crystal; space group; case; functional; remark; result; observed
Mg4CdSe5; P3m1; (01-11) surface; r2SCAN+rVV10; perhaps lowered by a distortion; surface energy 0.66 J/m²; -
α-PbO2-type tin dioxide; -; -; r2SCAN+rVV10; -; energy of formation -1.94 eV per atom; SnO2 (tetragonal, P42/mnm): formation enthalpy -580.7 kJ/mol (298 K)
HfV2O6; Pbcn; -; r2SCANh; -; "computed least direct gap 1.47 eV; computed band gap with spin-orbit coupling 1.47 eV; density 6.86 g/cm³; energy above competing phases 14 meV/atom"; -
ScCoC2; P4/nmm; -; r2SCAN; -; volume 10.0 Å³ per atom; -